Simulation summary

SrFeCoSi2 (space group I-4m2) | r2SCAN meta-GGA | unscreened plasma energy of the conduction electrons 2.88 eV | unscreened plasma energy (minimum over polarisation directions) 2.79 eV | lowest plasmon excitation energy 15.60 eV | solar energy absorption of an opaque layer 54 % | visible transmittance T_vis at a film thickness of 10 nm 35 % | spectral width of the indefinite-permittivity range 0.00 eV
LiAuCl4 (space group C2/c) | r²SCAN+rVV10 | calculated minimum direct band gap with spin-orbit coupling 1.69 eV